Calculated properties

Zr2Co3Ni4 (Fmmm) by r2SCAN -> net moment 0.49 μB/atom